Computed values

Cr3Si-type Nb3Pt / HSE06 (remark: doubtful: it includes the strain energy of another functional's geometry) / ΔHf -0.51 eV/atom